DFT results

According to r²SCAN+rVV10, tetragonal ZrO2 in P42/nmc with La at 3.12% and Ga at 3.12% of the cation sites and O vacancies at 1.56% of the O sites for charge neutrality (zero pressure, one Zr30LaGaO63 SQS) has a volume per cation of 33.78 Å³. At the r²SCAN+rVV10 level, wurtzite GaN with 8.33% In on the cation sublattice ((0001) film, -3% biaxial strain, one Ga44In4N48 SQS) shows a volume per cation of 22.20 Å³, a ratio of the c to the a lattice parameter of 1.704, a ū (cell-averaged internal parameter) of 0.3686 and a σin-plane, mean (+ tensile, − compressive) of -14.3 GPa. According to r²SCAN+rVV10, layered hexagonal GaN doped with 8.33 cat% Er, held flat (zero pressure, one Ga44Er4N48 SQS) has a volume per cation of 22.99 Å³ and a ratio of the c to the a lattice parameter of 1.399. At the r²SCAN+rVV10 level, HfO2:Ce (6.25 cat%) in the monoclinic P21/c phase (+1% biaxial strain relative to the polar phase's (111) plane, lowest-energy orientation for this phase, one Hf30Ce2O64 SQS cell) (remark: the monoclinic phase is strongly distorted) shows a volume per cation of 35.73 Å³ and a σin-plane, mean (+ tensile, − compressive) of 4.4 GPa. According to r²SCAN+rVV10, wurtzite Al0.75Sc0.25N with 12.5% In on the cation sublattice (zero pressure, one Al30Sc12In6N48 SQS) has a volume per cation of 23.61 Å³, a ratio of the c to the a lattice parameter of 1.564 and a ū (cell-averaged internal parameter) of 0.3886. According to r²SCAN+rVV10, B-substituted Pbca ZrO2 (antipolar orthorhombic), B/(all cations) = 12.5%, compensating O vacancy site fraction = 3.12% (zero pressure, one Zr28B4O62 SQS) has a volume per cation of 33.60 Å³. At the r²SCAN+rVV10 level, wurtzite AlN with Sc on 8.33% of the cation sites ((0001) film at +1% biaxial strain, one quasi-random Al44Sc4N48 cell) shows a volume per cation of 21.58 Å³, a ratio of the c to the a lattice parameter of 1.560, a ū (cell-averaged internal parameter) of 0.3876 and a σin-plane, mean (+ tensile, − compressive) of 4.1 GPa. At the r²SCAN+rVV10 level, Hf0.5Zr0.5O2:Sn (polar orthorhombic, Pca2_1) with Sn on 6.25% of cation sites and 3.12% of O sites vacant, the vacancies uncompensated (cell relaxed to zero stress, single Hf15Zr15Sn2O62 SQS, all units switched together through Pbcm, oxygen penetrating the cation planes) shows a volume per cation at the transition state of 32.84 Å³ and a computed energy gap (at the transition state) of 3.1 eV. At the r²SCAN+rVV10 level, antipolar orthorhombic (Pbca) Hf0.5Zr0.5O2 where Ge occupies 3.12% of the cation sites and uncompensated vacancies occupy 3.12% of the O sites (zero pressure, one Zr16Hf15GeO62 SQS) shows a volume per cation of 33.28 Å³. At the r²SCAN+rVV10 level, wurtzite ZnO with uncompensated vacancies on 4.17% of the O sites (stress-free, Zn48O46 cell) shows a volume per cation of 22.93 Å³, a ratio of the c to the a lattice parameter of 1.607 and a ū (cell-averaged internal parameter) of 0.3830. According to r²SCAN+rVV10, antipolar orthorhombic (Pbca) ZrO2 doped with 9.38 cat.% Si (zero pressure, one Zr29Si3O64 SQS) has a volume per cation of 33.15 Å³. At the r²SCAN+rVV10 level, Hf0.5Zr0.5O2:Gd (Pca2₁, 6.25% cation-site substitution, 1.56% of O sites vacant for charge balance) ((001) film, +1% biaxial strain, one Hf15Zr15Gd2O63 SQS) shows a volume per cation of 34.41 Å³, a d_polar, anion average, referenced to fluorite sites of 0.265 Å and a σin-plane, mean (+ tensile, − compressive) of 4.2 GPa. According to r²SCAN+rVV10, tetragonal (P42/nmc) ZrO2 with Si on 6.25% of the cation sites and Ti on 6.25% of the cation sites (stress-free, one quasi-random Zr28Si2Ti2O64 cell) (remark: the tetragonal cell is distorted, and is tetragonal only on average) has a volume per cation of 33.27 Å³. According to r²SCAN+rVV10, wurtzite AlN with Ca on 4.17% of the cation sites and O on 4.17% of the anion sites (stress-free, one quasi-random Al46Ca2N46O2 cell, lowest unconstrained path found for polarization reversal in 48 formula units) has a volume per cation at the transition state of 21.59 Å³, an axial ratio c/a of the saddle-point configuration of 1.617 and a computed energy gap (at the transition state) of 4.0 eV. At the r²SCAN+rVV10 level, wurtzite AlN co-doped with Zn (4.17% of cation sites) and Ti (4.17% of cation sites) (zero stress, single Al44Zn2Ti2N48 SQS, lowest-energy unconstrained switching path found, 48 f.u. reversed) shows a volume per cation at the transition state of 21.39 Å³, an axial ratio c/a of the saddle-point configuration of 1.611 and a computed energy gap (at the transition state) of 2.9 eV. At the r²SCAN+rVV10 level, layered hexagonal GaN doped with 8.33 cat% Gd, held flat (in-plane lattice fixed to that of wurtzite (0001) at -2% biaxial strain, one Ga44Gd4N48 special quasirandom structure) shows a volume per cation of 24.59 Å³, a ratio of the c to the a lattice parameter of 1.782 and a σin-plane, mean (+ tensile, − compressive) of -16.6 GPa.